rev-vdW-DF2 gives a H atom occupying a N lattice site (site 4 of 4) in Hf3 N7 Ti4 (#166) (x_H = 4.76%) a density of states within about 0.4 eV of the Fermi energy of 0.370 states/eV per atom.
optPBE-vdW predicts that Cu1 In4 Pd2 (#166) has a density of states within about 0.4 eV of the Fermi energy of 0.431 states/eV per atom.
r2SCAN gives a neutral W vacancy (site 1 of 4) in Mo1 Ta2 W4 (#8) (cell size N_atoms = 28) a density of states within about 0.4 eV of the Fermi energy of 0.561 states/eV per atom.
HISS predicts that Ge substituting for Sb in MgAgSb (I-4c2) (1 in 8) has a density of states within about 0.4 eV of the Fermi energy of 0.166 states/eV per atom.
LDA gives Ag1 Au1 Sn8 (#21) a density of states within about 0.4 eV of the Fermi energy of 0.438 states/eV per atom.
MVS gives a Ni atom occupying a Pt lattice site in Ce1 Pt2 (#227) (1 in every 16 substituted) a density of states within about 0.4 eV of the Fermi energy of 0.973 states/eV per atom, a spin polarisation of the electronic states near the Fermi level of 46.23 %, a total spin magnetic moment of the cell of 7.659 Bohr magnetons and a maximum local spin moment of 1.088 Bohr magnetons.
HSE06 gives a neutral Ta vacancy (site 1 of 3) in C2 N4 Ta3 W3 (#156) (cell size N_atoms = 48) a density of states within about 0.4 eV of the Fermi energy of 0.162 states/eV per atom.
HSE06 gives Si substituting for C in Zr8C3N4O (R-3m) (1 in 6) a density of states within about 0.4 eV of the Fermi energy of 0.236 states/eV per atom.
LDA+U gives a P atom occupying an Al lattice site in copper aluminate (#141) (1 in every 8 substituted) a density of states within about 0.4 eV of the Fermi energy of 0.172 states/eV per atom, a spin polarisation of the electronic states near the Fermi level of -98.71 %, a total spin magnetic moment of the cell of 1.999 Bohr magnetons and a maximum local spin moment of 0.416 Bohr magnetons.
AM05 gives Al1 Cu2 S3 (#8) a density of states within about 0.4 eV of the Fermi energy of 0.535 states/eV per atom.
r2SCAN predicts that a neutral Pt vacancy (4-fold site) in Ca2Pt3AgGe4 (P-4m2) (30-atom cell) has a density of states within about 0.4 eV of the Fermi energy of 0.424 states/eV per atom.
vdW-DF-C09 predicts that La2Ir4GeAs3 (P-4m2) has a density of states within about 0.4 eV of the Fermi energy of 0.552 states/eV per atom.
BLYP gives a Si atom occupying a Sb lattice site in Ba2 Ni1 O6 Sb1 (#225) (1 in every 4 substituted) a density of states within about 0.4 eV of the Fermi energy of 0.617 states/eV per atom.
HISS gives a neutral Zr-on-Zn antisite in ZrCo2Zn (P4/mmm) (32-atom cell) a density of states within about 0.4 eV of the Fermi energy of 0.197 states/eV per atom.
r2SCAN predicts that Ca substituting for Sc in CrB-type ScSi (Cmcm) (1 in 14) has a density of states within about 0.4 eV of the Fermi energy of 0.487 states/eV per atom.
HSE06 predicts that a Mn atom occupying a Mo lattice site in Mo1 Nb1 Ti1 (#156) (1 in every 9 substituted) has a density of states within about 0.4 eV of the Fermi energy of 0.817 states/eV per atom.